Computed values

Within r²SCAN, AlFe3Si2 (P4/mmm, #123) is found to have an electronic density of states near the Fermi level (within about 0.4 eV) of 0.567 states/eV per atom. Within GGA-PBEsol, ordered Zr0.75Ti0.25Pd3 (P-3m1, #164) is found to have an electronic density of states near the Fermi level (within about 0.4 eV) of 0.269 states/eV per atom, a Hill shear modulus of 92.67 GPa, an E_VRH of 240.6 GPa, a max. Γ phonon freq. (computed cell) of 225.7 cm-1, a ΔE_mix vs. P63/mmc TiPd3 and P63/mmc ZrPd3 of 6.385 meV per atom and a Voigt-Reuss-Hill Poisson ratio ν_VRH of 0.298.